crystal & symmetry & case & experimental value & theory & calculated E_gap [eV] \\
\hline
intermetallic MgNi6Ga8 & R-3, No. 148 & (0001) face, 9.6 Å film & - & r2SCAN+rVV10 & 0.0 \\
Ga2Al3Sb2P3 & Cm, No. 8 & - & - & DFT-HSE06 & 1.3 \\
GaAl4As4Sb & I-4m2 & - & - & r2SCAN+rVV10 & 1.3 \\
intermetallic CaPtGa & P-6m2, No. 187 & (11-20) face, 6.4 Å film & - & DFT-HSE06 & 0.0 \\
2H delafossite YCuO2 & - & (11-20) face, 5.3 Å film & bulk YCuO2 (phase not stated): optical gap 3.5 eV & HISS & 3.6 \\
Co3PdNi & R3m & (11-20) surface, 8.9 Å film & - & DFT-HSE06 & 0.0 \\
cubic Mn2FeGa & - & (110) face, 4.0 Å film & - & BEEF-vdW & 0.0 \\
LaYSbO2 & I4mm, No. 107 & - & - & DFT-HSE06 & 0.0 \\
Na4AgCl5 & R-3m & (11-20) surface, 5.9 Å film & - & HSE12 & 4.4 \\
dipalladium silicide & Fm-3m, No. 225 & - & Pd2Si (P-62m): band gap 0 eV (a metal, no gap) & HISS & 0.0 \\
K2RbAuBr2 & Imm2 & - & - & DFT-HSE06 & 3.8 \\
SrZrPI & R3m, No. 160 & (11-20) face, 6.0 Å film & - & DFT-HSE06 & 0.0 \\
CdPb3SSeTe2 & Fmmm & - & - & DFT-r2SCAN & 0.5 \\
intermetallic La8PdSn2 & - & thin (001)-oriented layer, about 13 Å thick (on the ordered crystal's own axes), with Lu for the outermost La & - & DFT-r2SCAN & 0.0 \\
Ti2GeN & R-3m & (11-20) surface, 7.5 Å film & - & DFT-HSE06 & 0.0 \\
FeCo3Pd2 & P-3m1 & (10-10) surface, 9.0 Å film & - & HSEsol & 0.0 \\